Computed values

At the r2SCAN+rVV10 level, lanthanum-doped AlN, rocksalt phase, doping level 8.33% of cation sites (fully relaxed, single Al₄₄La₄N₄₈ SQS) shows a mean Bader charge of Al of 2.52 e, a mean Bader charge of La of 1.80 e and a mean Bader charge of N of -2.46 e.
According to r2SCAN+rVV10, wurtzite AlN with Mg on 25% of the cation sites and V on 12.5% of the cation sites (stress-free, one quasi-random Al30Mg12V6N48 cell) has a mean Bader charge of Al of 2.49 e, a mean Bader charge of V of 2.00 e, a mean Bader charge of Mg of 1.69 e and a mean Bader charge of N of -2.23 e.
According to r2SCAN+rVV10, wurtzite AlN doped with Sc (25% of all cation sites), with the dopants restricted to alternating c-planes (fully relaxed Al₃₆Sc₁₂N₄₈ supercell) has a mean Bader charge of Al of 2.49 e, a mean Bader charge of Sc of 1.87 e and a mean Bader charge of N of -2.34 e.
According to r2SCAN+rVV10, (Mg, Ta) co-doped layered hexagonal AlN with 25% Mg and 12.5% Ta on the cation sites, layers held flat (in-plane lattice fixed to that of wurtzite (0001) at +1% biaxial strain, one Al₃₀Mg₁₂Ta₆N₄₈ special quasirandom structure) has a mean Bader charge of Al of 2.52 e, a mean Bader charge of Ta of 2.52 e, a mean Bader charge of Mg of 1.70 e and a mean Bader charge of N of -2.31 e.
According to r2SCAN+rVV10, Y-doped layered hexagonal Al₀.₇₅Sc₀.₂₅N (16.7% of cation sites, layers held flat) (in-plane lattice fixed to that of wurtzite (0001) at -3% biaxial strain, one Al₂₈Sc₁₂Y₈N₄₈ special quasirandom structure) has a mean Bader charge of Al of 2.50 e, a mean Bader charge of Y of 1.93 e, a mean Bader charge of Sc of 1.84 e and a mean Bader charge of N of -2.24 e.